{"formula": "antipolar orthorhombic (Pbca) HfO2 with Se on 1.56% of the anion sites", "case": "fully relaxed Hf32O63Se supercell", "xc": "r2SCAN", "remark": "not checked against measurements", "smallest of the three pseudocubic lattice parameters [Å]": 5.032, "second-longest pseudocubic lattice parameter [Å]": 5.077, "length of the longest pseudocubic cell edge [Å]": 5.253}
{"formula": "polar orthorhombic (Pca21) ZrO2 with In on 6.25% of the cation sites and compensating vacancies on 1.56% of the O sites", "case": "clamped to the polar phase's (001) plane at +2% biaxial strain, in its own lowest orientation, one quasi-random Zr30In2O63 cell", "xc": "r2SCAN", "remark": "not checked against measurements", "smallest of the three pseudocubic lattice parameters [Å]": 5.024, "second-longest pseudocubic lattice parameter [Å]": 5.182, "length of the longest pseudocubic cell edge [Å]": 5.391}
{"formula": "Pbca-phase Hf0.5Zr0.5O2:Sr (Sr on 3.12% of cation sites) with compensating vacancies on 1.56% and further uncompensated vacancies on 1.56% of O sites", "case": "zero stress, one Zr16Hf15SrO62 special quasirandom structure (SQS)", "xc": "PBEsol", "remark": "not checked against measurements", "smallest of the three pseudocubic lattice parameters [Å]": 5.014, "second-longest pseudocubic lattice parameter [Å]": 5.086, "length of the longest pseudocubic cell edge [Å]": 5.245}
{"formula": "antipolar orthorhombic (Pbca) ZrO2 with Tm on 6.25% of the cation sites and compensating vacancies on 1.56% of the O sites", "case": "stress-free, one quasi-random Zr30Tm2O63 cell", "xc": "PBEsol", "remark": "not checked against measurements", "smallest of the three pseudocubic lattice parameters [Å]": 5.036, "second-longest pseudocubic lattice parameter [Å]": 5.097, "length of the longest pseudocubic cell edge [Å]": 5.256}
{"formula": "HfO2 + 12.5 at.% La (cation basis), orthorhombic Pbca, antipolar, with 3.12% of O sites empty to balance the dopant charge", "case": "on a (111) polar-phase template at 0% epitaxial strain, in its own energetically favored orientation, one Hf28La4O62 quasirandom configuration", "xc": "r2SCAN", "remark": "not checked against measurements", "smallest of the three pseudocubic lattice parameters [Å]": 5.075, "second-longest pseudocubic lattice parameter [Å]": 5.170, "length of the longest pseudocubic cell edge [Å]": 5.289}
{"formula": "non-polar orthorhombic (Pbcn) Hf0.5Zr0.5O2 with Ba on 3.12% of the cation sites and Ta on 6.25% of the cation sites", "case": "stress-free, one quasi-random Zr15Hf14Ta2BaO64 cell", "xc": "r2SCAN+rVV10", "remark": "not checked against measurements", "smallest of the three pseudocubic lattice parameters [Å]": 4.968, "second-longest pseudocubic lattice parameter [Å]": 5.211, "length of the longest pseudocubic cell edge [Å]": 5.699}
{"formula": "m-phase HfO2 (P21/c) containing lanthanum at 3.12% and phosphorus at 3.12% of all cations", "case": "zero stress, one Hf30LaPO64 special quasirandom structure (SQS)", "xc": "LDA", "remark": "not checked against measurements", "smallest of the three pseudocubic lattice parameters [Å]": 5.077, "second-longest pseudocubic lattice parameter [Å]": 5.146, "length of the longest pseudocubic cell edge [Å]": 5.275}
{"formula": "m-phase ZrO2 (P21/c) containing magnesium at 6.25% and tantalum at 12.5% of all cations", "case": "zero stress, one Zr26Ta4Mg2O64 special quasirandom structure (SQS)", "xc": "r2SCAN+rVV10", "remark": "not checked against measurements", "smallest of the three pseudocubic lattice parameters [Å]": 5.096, "second-longest pseudocubic lattice parameter [Å]": 5.197, "length of the longest pseudocubic cell edge [Å]": 5.267}
{"formula": "antipolar orthorhombic (Pbca) ZrO2 with N on 1.56% of the anion sites and Cl on 1.56% of the anion sites", "case": "fully relaxed Zr32O62NCl supercell", "xc": "LDA", "remark": "not checked against measurements", "smallest of the three pseudocubic lattice parameters [Å]": 5.005, "second-longest pseudocubic lattice parameter [Å]": 5.049, "length of the longest pseudocubic cell edge [Å]": 5.225}
{"formula": "Hf0.5Zr0.5O2 in the polar orthorhombic phase (space group Pca2_1, No. 29) with uncompensated V_O on 1.56% of O sites", "case": "on a (001) polar-phase template at 0% epitaxial strain, in its own energetically favored orientation, one Hf16Zr16O63 quasirandom configuration", "xc": "LDA", "remark": "not checked against measurements", "smallest of the three pseudocubic lattice parameters [Å]": 4.997, "second-longest pseudocubic lattice parameter [Å]": 5.004, "length of the longest pseudocubic cell edge [Å]": 5.197}
{"formula": "Ba,W co-doped antipolar orthorhombic Pbca ZrO2 with 6.25% Ba and 6.25% W on the cation sites", "case": "zero stress, one Zr28Ba2W2O64 special quasirandom structure (SQS)", "xc": "r2SCAN+rVV10", "remark": "not checked against measurements", "smallest of the three pseudocubic lattice parameters [Å]": 5.086, "second-longest pseudocubic lattice parameter [Å]": 5.131, "length of the longest pseudocubic cell edge [Å]": 5.280}
{"formula": "monoclinic (P21/c) HfO2 with Sc on 6.25% of the cation sites and Mo on 3.12% of the cation sites", "case": "stress-free, one quasi-random Hf29Sc2MoO64 cell", "xc": "HSE06", "remark": "not checked against measurements", "smallest of the three pseudocubic lattice parameters [Å]": 5.118, "second-longest pseudocubic lattice parameter [Å]": 5.164, "length of the longest pseudocubic cell edge [Å]": 5.301}
{"formula": "ZrO2 + 6.25 at.% Ga (cation basis), orthorhombic Pbca, antipolar, with 1.56% of O sites empty to balance the dopant charge", "case": "on a (111) polar-phase template at +1% epitaxial strain, in its own energetically favored orientation, one Zr30Ga2O63 quasirandom configuration", "xc": "r2SCAN", "remark": "not checked against measurements", "smallest of the three pseudocubic lattice parameters [Å]": 5.059, "second-longest pseudocubic lattice parameter [Å]": 5.116, "length of the longest pseudocubic cell edge [Å]": 5.273}
{"formula": "HfO2 + 12.5 at.% Ti (cation basis), orthorhombic Pbca, antipolar", "case": "on a (001) polar-phase template at -2% epitaxial strain, in its own energetically favored orientation, one Hf28Ti4O64 quasirandom configuration", "xc": "r2SCAN+rVV10", "remark": "not checked against measurements", "smallest of the three pseudocubic lattice parameters [Å]": 4.878, "second-longest pseudocubic lattice parameter [Å]": 5.108, "length of the longest pseudocubic cell edge [Å]": 5.190}
{"formula": "centrosymmetric orthorhombic (Pbcn) Hf0.5Zr0.5O2 with Y dopants on 6.25% and Ta dopants on 6.25% of the metal sites", "case": "on a (001) polar-phase template at 0% epitaxial strain, in its own energetically favored orientation, one Hf14Zr14Y2Ta2O64 quasirandom configuration", "xc": "r2SCAN+rVV10", "remark": "not checked against measurements", "smallest of the three pseudocubic lattice parameters [Å]": 5.050, "second-longest pseudocubic lattice parameter [Å]": 5.255, "length of the longest pseudocubic cell edge [Å]": 5.616}
{"formula": "tetragonal (P42/nmc) ZrO2:Gd with Gd at a cation-site fraction of 12.5% and compensating V_O at an O-site fraction of 3.12%", "case": "on a (001) polar-phase template at +2% epitaxial strain, in its own energetically favored orientation, one Zr28Gd4O62 quasirandom configuration", "xc": "r2SCAN", "remark": "not checked against measurements; the tetragonal cell is distorted, and is tetragonal only on average", "smallest of the three pseudocubic lattice parameters [Å]": 5.195, "second-longest pseudocubic lattice parameter [Å]": 5.224, "length of the longest pseudocubic cell edge [Å]": 5.415}
{"formula": "polar orthorhombic (Pca21) HfO2 with Al on 6.25% of the cation sites and Nb on 6.25% of the cation sites", "case": "on a (001) polar-phase template at -2% epitaxial strain, in its own energetically favored orientation, one Hf28Al2Nb2O64 quasirandom configuration", "xc": "r2SCAN+rVV10", "remark": "not checked against measurements", "smallest of the three pseudocubic lattice parameters [Å]": 4.879, "second-longest pseudocubic lattice parameter [Å]": 5.130, "length of the longest pseudocubic cell edge [Å]": 5.246}
{"formula": "monoclinic P21/c HfO2 with 6.25% cation-site Li doping and 4.69% of O sites vacant for charge compensation", "case": "zero stress, one Hf30Li2O61 special quasirandom structure (SQS)", "xc": "LDA", "remark": "not checked against measurements", "smallest of the three pseudocubic lattice parameters [Å]": 5.062, "second-longest pseudocubic lattice parameter [Å]": 5.104, "length of the longest pseudocubic cell edge [Å]": 5.231}
{"formula": "Al,H-codoped t-Hf0.5Zr0.5O2 (P42/nmc) with 3.12% Al on the cation sublattice and 1.56% H on the anion sublattice", "case": "zero stress, one Zr16Hf15AlO63H special quasirandom structure (SQS)", "xc": "r2SCAN", "remark": "not checked against measurements", "smallest of the three pseudocubic lattice parameters [Å]": 5.068, "second-longest pseudocubic lattice parameter [Å]": 5.068, "length of the longest pseudocubic cell edge [Å]": 5.219}
{"formula": "polar orthorhombic (Pca21) Hf0.5Zr0.5O2 with Ba on 3.12% of the cation sites and compensating vacancies on 1.56% of the O sites", "case": "clamped to the polar phase's (111) plane at +2% biaxial strain, in its own lowest orientation, one quasi-random Zr16Hf15BaO63 cell", "xc": "r2SCAN+rVV10", "remark": "not checked against measurements", "smallest of the three pseudocubic lattice parameters [Å]": 5.086, "second-longest pseudocubic lattice parameter [Å]": 5.121, "length of the longest pseudocubic cell edge [Å]": 5.318}
{"formula": "Hf0.5Zr0.5O2 + 3.12 at.% Mg (cation basis), orthorhombic Pbca, antipolar, with 1.56% of O sites empty to balance the dopant charge", "case": "on a (001) polar-phase template at +3% epitaxial strain, in its own energetically favored orientation, one Zr16Hf15MgO63 quasirandom configuration", "xc": "PBEsol", "remark": "not checked against measurements", "smallest of the three pseudocubic lattice parameters [Å]": 4.890, "second-longest pseudocubic lattice parameter [Å]": 5.184, "length of the longest pseudocubic cell edge [Å]": 5.391}
{"formula": "monoclinic (P21/c) ZrO2 with S on 1.56% of the anion sites", "case": "fully relaxed Zr32O63S supercell", "xc": "PBEsol", "remark": "not checked against measurements", "smallest of the three pseudocubic lattice parameters [Å]": 5.129, "second-longest pseudocubic lattice parameter [Å]": 5.248, "length of the longest pseudocubic cell edge [Å]": 5.262}
{"formula": "Sr,Ta co-doped antipolar orthorhombic Pbca HfO2 with 3.12% Sr and 6.25% Ta on the cation sites", "case": "zero stress, one Hf29Ta2SrO64 special quasirandom structure (SQS)", "xc": "LDA", "remark": "not checked against measurements", "smallest of the three pseudocubic lattice parameters [Å]": 4.957, "second-longest pseudocubic lattice parameter [Å]": 5.011, "length of the longest pseudocubic cell edge [Å]": 5.183}
{"formula": "Ba,W co-doped antipolar orthorhombic Pbca Hf0.5Zr0.5O2 with 3.12% Ba and 3.12% W on the cation sites", "case": "zero stress, one Hf15Zr15BaWO64 special quasirandom structure (SQS)", "xc": "r2SCAN", "remark": "not checked against measurements", "smallest of the three pseudocubic lattice parameters [Å]": 5.048, "second-longest pseudocubic lattice parameter [Å]": 5.104, "length of the longest pseudocubic cell edge [Å]": 5.263}